crystal & system & theory & remark & core-level Ru 3d5/2 binding-energy shift (relative to Ru bonded to 10 C in gaseous Ru(EtCp)2, after adding the adsorbate-free surface's work function) [eV] \\
\hline
clean (100) facet of the cubic polymorph of TaN (distorted structure) & Ru atom (bonded to 7 C, and to Ta of the surface) of intact adsorbed Ru(EtCp)2, coverage 0.65 per nm² & RPBE ΔSCF on r2SCAN+rVV10 geometries & not checked against measurements; the thin slab distorts; the surface is metastable, as it has a lower form; a lower magnetic state wasn't used; partly dissociated, with a bond stretched by over 18%; the slab is probably too thin, so it may be 0.4 eV off; a bond of the surface opens; less sure for a transition metal in a compound & -2.71 \\